Computed values

crystal & case & method & remark & result \\
\hline
pristine TiN (100) facet & surface Ti atom (bonded to 5 N, and to N of the adsorbate; level with the adsorbate-free surface's top heavy atom; one of 2 alike) beside intact adsorbed benzotriazole, adsorbate coverage of 0.86 per nm² & r2SCAN ΔSCF on r2SCAN+rVV10 geometries & its lab check passed, but had no case like this; its calibration, in a metal, may not carry over & Ti 2p3/2 binding energy (referenced to the Fermi level, calibrated to one measured line) 454.85 eV \\
vacuum-separated ZrO$_2$ (111) slab containing 5 cation planes and constructed from the non-centrosymmetric orthorhombic structure (space group Pca2_1) & polar c axis, F⁻ adsorption on the positive face and F-for-O substitution on the negative face, 1 of each per 46 Å² surface cell & r2SCAN+rVV10 & not checked against measurements & cation interlayer distance d_1,2, counted from the positive polar face 2.970 Å; cation interlayer distance d_2,3, counted from the positive polar face 2.961 Å; cation interlayer distance d_3,4, counted from the positive polar face 2.971 Å; cation interlayer distance d_4,5, counted from the positive polar face 2.955 Å \\
a-InGaZnO$_4$ (cooling rate 270 K/ps) & O atom (of a hydroxyl; neighbours Zn at 2.04 Å (which has 6 O), Zn at 2.06 Å (4 O), In at 2.24 Å (6 O); H at 0.975 Å; 0.98 Å from the defect) at interstitial H (charge +1; as a hydroxyl; nearest metals Zn at 2.4 Å, Zn at 2.5 Å, Ga at 2.6 Å, In at 2.8 Å and Zn at 2.8 Å) & HSE06 on r2SCAN geometries & such values missed their lab check; a learned potential made the glass; includes a lasting rearrangement of the glass & ¹⁷O QCC (C_Q) -5.67 MHz; quadrupole asymmetry parameter η 0.39 \\
clean Si(001)-2×1 & gain peak (mostly the Si-H stretch of SiH2 bonded to Cl and Si; the higher in wavenumber of 2 such) in the infrared difference spectrum (after less before, reacting groups only, field normal to the surface, 20 cm-1 line width) of the step SiH3Cl(g) → SiH2Cl* + H* (at the two atoms of one dimer (bare Si and bare Si)), 2.4 nm² cell & r2SCAN+rVV10 & not checked against measurements; this method's intensities are noisy on Si and Ge, and weak ones by twofold or more; the product may have lower forms & IR intensity gain per cell, expressed as a single line of equal peak height 31 km/mol \\